Simulation summary

Formula & Case & Theory & Remark & Result \\
\hline
AbA-BcB-AbA-BcB-AbA-BcB-stacked 6-layer WSe$_{2}$ & atomic planes listed from the bottom, A/B/C for anions and a/b/c for cations & r2SCAN+rVV10 & not checked against measurements & VBM at Γ relative to the vacuum level above -5.073 eV; fraction of the VBM probability density in layer 1 from the bottom 4 %; fraction of the VBM probability density in layer 2 from the bottom 18 %; fraction of the VBM probability density in layer 3 from the bottom 29 %; fraction of the VBM probability density in layer 4 from the bottom 31 %; fraction of the VBM probability density in layer 5 from the bottom 16 % \\
3-layer WS$_{2}$ slab with the stacking sequence AbA BcB CaC & atomic planes listed from the bottom, A/B/C for anions and a/b/c for cations & DFT (LDA) & not checked against measurements & VBM relative to the vacuum level above -5.424 eV; conduction-band minimum (CBM) measured from the upper-surface vacuum level -4.326 eV \\
0°-aligned MoS$_{2}$/MoS$_{2}$ bilayer (bottom layer AbA, top layer BcB) & layers pressed together at 4 GPa, registry given from bottom to top, anions as capital letters & optB86b-vdW & not checked against measurements & VBM relative to the vacuum level above -5.442 eV; conduction-band minimum (CBM) measured from the upper-surface vacuum level -4.501 eV \\
3-layer stack of H-MoTe2 in AbA CaC AcA stacking & atomic planes listed from the bottom, A/B/C for anions and a/b/c for cations & optB86b-vdW & not checked against measurements & VBM relative to the vacuum level above -4.960 eV; conduction-band minimum (CBM) measured from the upper-surface vacuum level -4.072 eV \\
monolayer WSe$_{2}$ sandwiched between two MoSe$_{2}$ monolayers with the bottom-to-top stacking sequence AbA CaC AcA & stacking listed bottom to top, anions in uppercase, layers strained to a common in-plane lattice constant & DFT (LDA) & not checked against measurements & VBM relative to the vacuum level above -5.167 eV; conduction-band minimum (CBM) measured from the upper-surface vacuum level -4.202 eV \\
a 6-layer stack of BN in Ab Bc Ab Bc Ab Bc stacking & sites lettered from the bottom, anions in capitals & DFT (LDA) & not checked against measurements & VBM relative to the vacuum level above -5.984 eV; conduction-band minimum (CBM) measured from the upper-surface vacuum level -1.804 eV \\
α-In$_{2}$Se$_{3}$-structured Ga$_{2}$Se$_{3}$ single layer & under +1% biaxial strain, relaxed from a polar initial structure, fourfold-coordinated metal at the bottom and sixfold-coordinated metal on top & DFT (LDA) & not checked against measurements & VBM relative to the vacuum level above -6.248 eV; conduction-band minimum (CBM) measured from the upper-surface vacuum level -5.318 eV \\
α-In$_{2}$Se$_{3}$/α-In$_{2}$Se$_{3}$ bilayer (top layer fourfold side down, bottom layer fourfold side up, stacking AcBbA BcCaB) & under +4% biaxial strain, stacking listed bottom to top, anions in uppercase & r2SCAN+rVV10 & not checked against measurements & valence band edge relative to the vacuum level above the top surface (at 0.41 of the distance from Γ to M) -6.852 eV; fraction of the VBM probability density in layer 1 from the bottom 98 %; fraction of the VBM probability density in layer 2 from the bottom 2 %; CBM energy at the Γ point referenced to the top-surface vacuum level -6.100 eV; layer-projected weight of the conduction band minimum (CBM) on layer 1 from the bottom 45 %; layer-projected weight of the conduction band minimum (CBM) on layer 2 from the bottom 55 % \\